1. monoclinic ordered CaSe₀.₂S₀.₈ (C2/m), F substitutional on S (FS), site 4i at 0.4 0 0.1: hybrid DFT (HSE06) (+1/0) level relative to the valence band maximum 3.18 eV, (+1/0) level's depth below the conduction band minimum 0.05 eV
2. monoclinic Ta₂PdS₆ (C2/m), interstitial Ta (Taᵢ): r²SCAN+rVV10 with HSE06 band edges (remark: further charges may be stable) (+4/+3) level relative to the valence band maximum 0.06 eV, (+4/+3) level's depth below the conduction band minimum 0.25 eV, (+3/+2) level relative to the valence band maximum 0.19 eV, (+3/+2) level's depth below the conduction band minimum 0.12 eV
3. orthorhombic HgCd₂S₃ (Cmc2₁), interstitial H (Hᵢ): r²SCAN+rVV10 with HSE06 band edges (+1/0) level relative to the valence band maximum 1.60 eV, (+1/0) level's depth below the conduction band minimum 0.01 eV
4. monoclinic Ta₂O₃(TeO₃)₂ (P2₁/c), vanadium substitutional on Ta, site 4e at 0.37 0.0 0.6: hybrid DFT (HSE06) (−1/−2) level relative to the valence band maximum 3.07 eV, (−1/−2) level's depth below the conduction band minimum 1.61 eV, (−2/−4) level relative to the valence band maximum 4.49 eV, (−2/−4) level's depth below the conduction band minimum 0.18 eV
5. YSeF (P21/m), interstitial F: hybrid DFT (HSE06) (+1/−1) level relative to the valence band maximum 0.85 eV, (+1/−1) level's depth below the conduction band minimum 2.20 eV
6. monoclinic hafnium dioxide (P2₁/c), Ta substitutional on Hf neighboring a Ca substitutional on Hf (TaHf–CaHf): DFT (r2SCAN) (−1/−2) level relative to the valence band maximum 4.29 eV, (−2/−3) level relative to the valence band maximum 4.78 eV
7. Cu2MgTiS4 (I-42m), interstitial H: r²SCAN with HSE06 band edges (+1/−1) level relative to the valence band maximum 1.30 eV, (+1/−1) level's depth below the conduction band minimum 0.64 eV
8. monoclinic Cu₂HgGeTe₂Se₂ (C2), La substitutional on Hg (LaHg): hybrid DFT (HSE06) (+1/0) level relative to the valence band maximum 0.42 eV, (+1/0) level's depth below the conduction band minimum 0.00 eV
9. rhombohedral Lu₃ScO₆ (R3̄), O-site vacancy (VO), site 18f at 0.03 0.21 0.4: DD-RSH-CAM (+2/+1) level relative to the valence band maximum 3.89 eV, (+2/+1) level's depth below the conduction band minimum 3.42 eV, (+1/0) level relative to the valence band maximum 5.00 eV, (+1/0) level's depth below the conduction band minimum 2.32 eV, (0/−1) level relative to the valence band maximum 6.92 eV, (0/−1) level's depth below the conduction band minimum 0.40 eV
10. tetragonal lithium metaborate (I4̄2d), Mn substitutional on Li (MnLi): DD-RSH-CAM (−3/−4) level relative to the valence band maximum 11.46 eV, (−3/−4) level's depth below the conduction band minimum 0.24 eV
11. orthorhombic Zn₃WN₄ (Pmn2₁), Zn-site vacancy (VZn), site 2a at 0 0.17 0: r²SCAN with HSE06 band edges (remark: further charges may be stable) (−1/−2) level relative to the valence band maximum 0.76 eV, (−1/−2) level's depth below the conduction band minimum 3.08 eV
12. Cs2CdSn3Se8 (P212121), Sn vacancy, site 4a at 0.24 0.44 0.32: r²SCAN+rVV10 with HSE06 band edges (remark: further charges may be stable) (+2/+1) level relative to the valence band maximum 0.95 eV, (+2/+1) level's depth below the conduction band minimum 1.07 eV, (+1/0) level relative to the valence band maximum 0.95 eV, (+1/0) level's depth below the conduction band minimum 1.06 eV, (−1/−2) level relative to the valence band maximum 1.70 eV, (−1/−2) level's depth below the conduction band minimum 0.31 eV
13. orthorhombic germanium(II) oxide (Pca2₁), interstitial H (Hᵢ): hybrid DFT (HSE06) (+1/−1) level relative to the valence band maximum 1.32 eV, (+1/−1) level's depth below the conduction band minimum 1.39 eV
14. cubic Ag₃NbS₄ (P4̄3m), Ag-on-Nb antisite defect (AgNb): hybrid DFT (HSE06) (remark: further charges may be stable) (+1/0) level relative to the valence band maximum 0.06 eV, (+1/0) level's depth below the conduction band minimum 2.50 eV, (0/−1) level relative to the valence band maximum 1.01 eV, (0/−1) level's depth below the conduction band minimum 1.55 eV, (−1/−2) level relative to the valence band maximum 1.90 eV, (−1/−2) level's depth below the conduction band minimum 0.66 eV
15. tetragonal C₄H₆AgN₃ (I4̄2d), Si substitutional on N (SiN), site 16e at 0.12 0.72 0.23: hybrid DFT (HSE06) (+1/0) level relative to the valence band maximum 0.31 eV, (+1/0) level's depth below the conduction band minimum 3.96 eV, (0/−1) level relative to the valence band maximum 1.99 eV, (0/−1) level's depth below the conduction band minimum 2.28 eV
16. orthorhombic Mg₂AsN₃ (Cmc2₁), Li substitutional on Mg (LiMg): r²SCAN with HSE06 band edges (remark: further charges may be stable) (0/−1) level relative to the valence band maximum 1.03 eV, (0/−1) level's depth below the conduction band minimum 3.07 eV
17. trigonal Y₂ScN₃ (P3̄m1), interstitial H (Hᵢ): r²SCAN with HSE06 band edges (+1/0) level relative to the valence band maximum 0.99 eV, (+1/0) level's depth below the conduction band minimum 0.00 eV
18. orthorhombic ordered Ga₀.₂Al₀.₈Sb (Imm2), O substitutional on Sb (OSb), site 4d at 0 0.1 0.75: hybrid DFT (HSE06) (remark: further charges may be stable) (+1/−1) level relative to the valence band maximum 0.65 eV, (+1/−1) level's depth below the conduction band minimum 0.95 eV
19. In3AsSe6 (P-1), interstitial Se: r²SCAN+rVV10 with HSE06 band edges (+2/0) level relative to the valence band maximum 0.30 eV, (+2/0) level's depth below the conduction band minimum 1.11 eV
20. monoclinic Cu₂CdGeTe₂S₂ (C2), Cu-site vacancy (VCu): hybrid DFT (HSE06) (0/−1) level relative to the valence band maximum 0.04 eV, (0/−1) level's depth below the conduction band minimum 1.01 eV
21. tetragonal Cu₂MgO₄ (I4₁/a), F substitutional on O (FO): hybrid DFT (HSE06) (remark: further charges may be stable) (+1/0) level relative to the valence band maximum 1.35 eV, (+1/0) level's depth below the conduction band minimum 0.77 eV
22. tetragonal ordered In₀.₅Al₀.₅Sb (I4̄2d), Si substitutional on Al (SiAl): DD-RSH-CAM (+1/0) level relative to the valence band maximum 1.42 eV, (+1/0) level's depth below the conduction band minimum 0.00 eV
23. tetragonal ordered Hg₀.₂₅Cd₀.₇₅Te (I4̄2m), interstitial Cd (Cdᵢ): hybrid DFT (HSE06) (remark: further charges may be stable) (+2/+1) level relative to the valence band maximum 1.12 eV, (+2/+1) level's depth below the conduction band minimum 0.03 eV, (+1/0) level relative to the valence band maximum 1.15 eV, (+1/0) level's depth below the conduction band minimum 0.00 eV
24. orthorhombic calcium gallium sulfide (Fddd), S-on-Ga antisite defect (SGa), site 32h at 0.12 0.26 0.75: r²SCAN with HSE06 band edges (−2/−3) level relative to the valence band maximum 2.56 eV, (−2/−3) level's depth below the conduction band minimum 1.39 eV
25. La2MgGeO6 (R-3), Ge on Mg's site: hybrid DFT (HSE06) (+2/0) level relative to the valence band maximum 4.27 eV, (+2/0) level's depth below the conduction band minimum 1.72 eV, (0/−2) level relative to the valence band maximum 5.58 eV, (0/−2) level's depth below the conduction band minimum 0.42 eV
26. orthorhombic yttrium sesquisulfide (Pnma), interstitial Li (Liᵢ): hybrid DFT (HSE06) (+1/0) level relative to the valence band maximum 1.43 eV, (+1/0) level's depth below the conduction band minimum 0.02 eV
27. cubic Zn₂Ti₃O₈, interstitial O (Oᵢ): r²SCAN with HSE06 band edges (+1/0) level relative to the valence band maximum 1.27 eV, (+1/0) level's depth below the conduction band minimum 3.14 eV, (0/−2) level relative to the valence band maximum 2.91 eV, (0/−2) level's depth below the conduction band minimum 1.50 eV
28. half-Heusler TaRuSb, Se substitutional on Sb (SeSb): DD-RSH-CAM (remark: further charges may be stable) (+1/0) level relative to the valence band maximum 1.11 eV, (+1/0) level's depth below the conduction band minimum 0.00 eV
29. monoclinic ordered Hf₀.₅Zr₀.₅O₂ (Pc), La substitutional on Hf neighboring a Ga substitutional on Hf (LaHf–GaHf), an ordered alloy: hybrid DFT (HSE06) (remark: the host may rearrange around Ga_Hf–La_Hf(0)) (0/−2) level relative to the valence band maximum 1.57 eV, (0/−2) level's depth below the conduction band minimum 4.01 eV
30. YAB (YAl3(BO3)4) (R32), F on O's site, site 9e at 0.15 0 0.5: hybrid DFT (HSE06) (remark: further charges may be stable) (+1/−1) level relative to the valence band maximum 5.70 eV, (+1/−1) level's depth below the conduction band minimum 1.67 eV
31. tetragonal BeCdGe₂P₄ (I4̄), Sb substitutional on Ge (SbGe), site 2b at 0 0 0.5: r²SCAN with HSE06 band edges (+1/0) level relative to the valence band maximum 1.11 eV, (+1/0) level's depth below the conduction band minimum 0.61 eV, (0/−1) level relative to the valence band maximum 1.43 eV, (0/−1) level's depth below the conduction band minimum 0.29 eV
32. orthorhombic BaLaAgSe₂S (Cmcm), N substitutional on S (NS): r²SCAN+rVV10 with HSE06 band edges (0/−1) level relative to the valence band maximum 0.45 eV, (0/−1) level's depth below the conduction band minimum 1.86 eV